DFT results

compound, case, theory, remark, energy change on going from the flat-lying to the heaped or upright form [eV]
Fe_4 cluster on the clean TiC(100) surface, unreacted with the surface, r2SCAN+rVV10, this method missed its lab check, 1.44
Mn5 adsorbed on clean wurtzite ZnO(10-10), unreacted with the surface, DFT (PBEsol), the same calculation in r2SCAN+rVV10 missed its lab check; the flat form isn't level, 0.12
"a 6-atom Al cluster on bare CoSi2(111), ending in a Si-Co-Si trilayer", unreacted with the surface, RPBE, "the same calculation in r2SCAN+rVV10 missed its lab check; a larger cell may hold a lower, longer shape", 0.89
"Sb_3 on F-terminated TiN(111), F filling every site of the next N layer", unreacted with the surface, r2SCAN+rVV10, this method missed its lab check; an idealized termination, 0.05
Mo_5 cluster on the clean IrO2(110) surface, unreacted with the surface, DFT (PBEsol), the same calculation in r2SCAN+rVV10 missed its lab check; rests on an intact structure that is metastable against reacting with the surface; the thin slab distorts, -0.33
Mn_4 cluster on the clean GaAs(110) surface, unreacted with the surface, r2SCAN+rVV10, this method missed its lab check; an atom lies within the surface; may include a change of the surface itself; rests on an intact structure that is metastable against reacting with the surface; its magnetic state differs between methods; the flat form isn't level, -0.11
6-atom antimony cluster on the (111) surface of iridium, unreacted with the surface, r2SCAN+rVV10, "this method missed its lab check; a larger cell may hold a lower, longer shape; the program warned about an electronic state", 3.32
a 6-atom Zn cluster on monolayer MoTe2, unreacted with the surface, rev-vdW-DF2, "the same calculation in r2SCAN+rVV10 missed its lab check; a larger cell may hold a lower, longer shape", -0.10